DFT results

1. AuGaSe2 in P42/m, +1% biaxial strain in the (110) plane: PBEsol volume 29.5 Å³/atom
2. V2Al3 in P-1: PET-OMat-S (machine-learned potential) volume 14.6 Å³/atom
3. In3Al2P3As2 in Imm2: r²SCAN+rVV10 volume 24.3 Å³/atom
4. CsKZnSiTe4 in I222: N12 volume 34.4 Å³/atom